Simulation summary

## a-InGaZnO4 (cooling rate 3 K/ps), O atom (bonded to 3 In and 1 Ga; 3.68 Å from the defect) at an O vacancy (charge +2; the missing O was bonded to 2 In, 1 Ga and 1 Zn; nearest metals In at 2.0 Å, Zn at 2.1 Å, Ga at 2.3 Å, In at 2.8 Å and In at 2.8 Å)
LAK on r2SCAN geometries results
remark: such values missed their lab check; a learned potential made the glass; includes a lasting rearrangement of the glass
¹⁷O QCC (C_Q): -2.46 MHz